Calculated properties

a Ba₅SSe₄(105) slab in Immm (terminated by Ba5SSe4 over Ba5SSe4) was studied in r²SCAN+rVV10, where its γ_surf equals 0.44 J/m^2.
A Nb-on-Si substitution (Nb_Si) in As₃Be₂PSi₂ in C2 (under the most favorable growth conditions for the defect) was studied in r²SCAN with HSE06 band edges, where its defect formation energy with EF halfway between the VBM and CBM equals 2.56 eV.
Within r²SCAN, Hf migration by the vacancy mechanism in Y2O3 in Ia-3 (bixbyite, on Y's site, paired with a vacancy of Y, charge -2) is found to have a 3D migration barrier of 3.47 eV and a highest saddle-point energy for solute jumps of 3.47 eV.
Within r²SCAN with HSE06 band edges, Ni on Mg's site in Mg2ZnSeS2 in Cmc21 (in the growth that favours it most) is found to have a defect formation energy with EF halfway between the VBM and CBM of 0.57 eV.
Within r²SCAN, an O₃PdSr(010) slab in C222₁ (terminated by a half layer of Sr₂O₂ over 2 O) is found to have a surface relaxation Δz of the outer Sr atoms (relative to the slab center, outward positive) of -0.36 Å and a surface relaxation Δz of the outer O atoms (relative to the slab center, outward positive) of -0.29 Å.
Within r²SCAN+rVV10, Sc₂S₃ (scandium(III) sulfide) in R3̄m is found to have an exfoliation energy (E_exf) of 11.4 meV/Å^2, a layer exfoliation energy (ΔE_exf) of 27 meV atom⁻¹, an interlayer binding energy for an energetically more favourable stacking of 17.1 meV/Å^2 and an ionisation energy I of the free-standing layer of 7.39 eV.
CeI₂O₂Y in P4mm was studied in r²SCAN+rVV10, where its layer-to-layer distance in the crystal equals 9.19 Å and its shortest distance between atoms in adjacent layers equals 4.25 Å.
Within r²SCAN with HSE06 band edges, Se on the Zn site (Se_Zn) in S₃SeZn₄ in P4̄3m is found to have a ZPL position for hole capture by a center of charge -1 of 2.10 eV, a lattice reorganization energy λ (h⁺ capture, initial q = -1) of 1.23 eV, a ⟨ħω⟩ (h⁺ capture, initial q = -1) of 12 meV, a lower bound on the Huang–Rhys factor S for hole capture in charge state -1 of 101.1, a classical NMP hole-capture barrier (initial charge state -1) of 0.15 eV and a peak photon energy emitted if hole capture by the -1 charge state is radiative of 0.87 eV.
Within r²SCAN+rVV10 with HSE06 band edges, In on the Si site (In_Si) in In₂Li₂Se₆Si in Cc is found to have a no. of unpaired e⁻ (charge +1) of 0.00, a no. of unpaired e⁻ (charge 0) of 1 and a no. of unpaired e⁻ (charge -1) of 0.00.
A Cu interstitial defect (Cuᵢ) in Nb₂O₁₄S₃ in Pna2₁ was studied in r²SCAN with HSE06 band edges (remark: further charges may be stable), where its ZPL energy for electron capture by the +2 charge state equals 2.39 eV, its relaxation energy for electron capture in charge state +2 equals 0.97 eV, its average phonon energy for electron capture in charge state +2 equals 62 meV, its classical electron capture barrier for charge state +2 equals 0.51 eV, its peak photon energy emitted if electron capture by the +2 charge state is radiative equals 1.41 eV and its FWHM at room temperature of the luminescence from electron capture by a centre of charge +2 equals 0.63 eV.
Within r²SCAN with HSE06 band edges, Ga on the Ca site (Ga_Ca) in BiCa₂GaO₆ in P2₁/c (chemical potentials set by the host's decomposition products) (remark: further charges may be stable) is found to have a defect formation energy with EF halfway between the VBM and CBM of 1.04 eV.
The (100) surface of KPO2F2 in Pnma (ending in half a plane of F over K) was studied in r²SCAN, where its γ_surf equals 0.19 J/m^2.
A Si vacancy (V_Si) in N₄SiSnZn₂ in Pmn2₁ was studied in r²SCAN with HSE06 band edges, where its ZPL position for hole capture by a center of charge +1 equals 1.34 eV, its lattice reorganization energy λ (h⁺ capture, initial q = +1) equals 0.57 eV, its ⟨ħω⟩ (h⁺ capture, initial q = +1) equals 63 meV, its lower bound on the Huang–Rhys factor S for hole capture in charge state +1 equals 9.0, its classical NMP hole-capture barrier (initial charge state +1) equals 0.26 eV and its peak photon energy emitted if hole capture by the +1 charge state is radiative equals 0.77 eV.
an Ag₂Cu₂O₃(101) slab in I4₁/amd (terminated by O over Ag₃Cu, from the bulk band edges) was studied in HSE, where its CBM depth below vacuum equals 3.41 eV.
Within r²SCAN with HSE06 band edges, an Al-on-Ti substitution (Al_Ti) in rhombohedral barium titanate is found to have a ZPL energy for electron capture by the 0 charge state of 3.18 eV, a relaxation energy for electron capture in charge state 0 of 1.07 eV, an average phonon energy for electron capture in charge state 0 of 53 meV, a lower bound to the Huang-Rhys S factor for electron capture at a centre in charge state 0 of 20.3, a classical electron capture barrier for charge state 0 of 1.04 eV and a peak photon energy emitted if electron capture by the 0 charge state is radiative of 2.11 eV.
Within r²SCAN+rVV10 with HSE06 band edges, a Mo interstitial (Moᵢ) in 3R-molybdenum diselenide (under the most favorable growth conditions for the defect) is found to have a formation energy at the VBM for charge state -2 of 6.93 eV and a formation energy at the VBM for charge state -3 of 8.86 eV.